Computed values

At the GGA-PBEsol level, KCu4S3 (space group #123) (remark: doubtful) shows a near-Fermi-level density of states (DOS, window half-width ≈ 0.4 eV) of 0.399 states/eV per atom.

According to GGA-PBEsol, tungsten on the titanium site in ordered Hf0.75Ti0.25C (space group #47) (1 out of 4) has a near-Fermi-level density of states (DOS, window half-width ≈ 0.4 eV) of 0.197 states/eV per atom.

According to HSE06+D3(BJ), Na2SO4-V has a calculated maximum bandgap in the neighbourhood of the Fermi energy of 7.108 eV and a calculated HOMO-LUMO energy gap ΔEHL of 7.108 eV.

At the GGA-PBEsol level, the (11-20) surface of InGaN2 (space group P3m1) (6.7 Å film) shows an ionization energy of 5.54 eV.

At the GGA-PBE level, the RuFe2 (001) surface (space group #69) (6.2 Å thick film) shows a net magnetic moment μ of 2.08 μB/atom.

At the Tersoff (force field) level, the (11-20) surface of wurtzite GaAs (space group P63mc) (12.0 Å film) shows a surface energy σ of 0.92 J m⁻². In the lab, GaAs (F-43m) shows a surface energy of 0.73 J/m² (single crystal, (110) face, indentation bend fracture).

According to PBE+D3(BJ), chlorine on the sulfur site in HfSSe (space group #156) (1 out of 9) has a cell parameter a of 3.644 angstrom, a unit-cell edge length c of 5.960 angstrom, an average bond length at the dopant site (3 nearest neighbors) of 2.671 angstrom and a relative change in volume per atom of -0.080 %.

According to WC, ZrTaSiGe (space group #47) has a near-Fermi-level density of states (DOS, window half-width ≈ 0.4 eV) of 0.505 states/eV per atom.

According to PBE0@PBE, the ordered PbS0.5Se0.5 (110) surface (space group #10) (11.0 Å thick film) has a CBM depth below vacuum of 3.64 eV.

According to r2SCAN meta-GGA, the YNiSi3 (100) surface (space group #65) (3.9 Å thick film) (remark: doubtful: it includes the strain energy of another functional's geometry) has a surface energy σ of 1.59 J m⁻².

At the DFT-LDA level, the (110) surface of In2Si2O7 (space group C2/m) (10.4 Å film) shows an ionization energy of 7.54 eV.

According to GGA-PBEsol, the FeNiB2 (100) surface (space group #31) (6.1 Å thick film) (remark: doubtful) has a near-Fermi-level density of states (DOS, window half-width ≈ 0.2 eV) of 0.484 states/eV per atom.

At the r2SCAN meta-GGA level, iodine on the tellurium site (3-fold site) in a sheet of GeIn2Te4 (1 out of 16) (remark: doubtful) shows an energy of substitution of -0.71 eV.

At the rev-vdW-DF2 level, the ZrTi2N3 (001) surface (space group #71) (9.3 Å thick film) (remark: doubtful: it includes the strain energy of another functional's geometry) shows a surface energy σ of 3.12 J m⁻².

At the GGA-PBE level, hcp Ru (space group #194) shows a near-Fermi-level density of states (DOS, window half-width ≈ 0.4 eV) of 0.778 states/eV per atom.

At the GGA-PBEsol level, the WMo2 (010) surface (space group #69) (8.9 Å thick film) shows a surface energy σ of 3.25 J m⁻².

According to GGA-PBE, ordered TiNiSi0.5Ge0.5 (space group #31) has a volumetric mass density of 6.369 g cm⁻³, a mean nearest-neighbour distance of 2.422 angstrom, a cell parameter a of 3.706 angstrom, a cell length b of 6.223 angstrom, a unit-cell edge length c of 7.096 angstrom and an average nearest-neighbor distance around Ge (CN = 9) of 2.535 angstrom.

At the PBE+D3(BJ) level, S substituting for C in Si2CGe (space group P3m1) (1 in 9) (remark: doubtful: it includes the strain energy of another functional's geometry) shows an energy of substitution of -0.68 eV.

According to GGA-PBEsol, the L11 NiCu (11-20) surface (6.3 Å thick film) has a net magnetic moment μ of 0.21 μB/atom.

According to GGA-PBEsol, a neutral Sc vacancy (site 2 of 2) in Sc3InN4 (space group Cmmm) (32-atom cell) has a mean radial displacement of the defect's first coordination shell (positive outward) of 0.140 angstrom and a largest displacement magnitude among host-lattice atoms of 0.152 angstrom.

At the GGA-PBE level, the AgCuCl2 (11-20) surface (space group #156) (5.9 Å thick film) shows an ionization energy of 5.56 eV.

At the HSE06@PBE level, the SrCl2 (010) surface (space group #58) (16.6 Å thick film) shows an ionization energy of 8.57 eV.

According to GGA-PBEsol, the CuO (101) surface (space group #131) (7.6 Å thick film) has a near-Fermi-level density of states (DOS, window half-width ≈ 0.2 eV) of 0.691 states/eV per atom.

At the PBE+D3(BJ) level, aluminum on the molybdenum site in TaMoS2Se2 (space group #156) (1 out of 4) shows a near-Fermi-level density of states (DOS, window half-width ≈ 0.4 eV) of 0.576 states/eV per atom.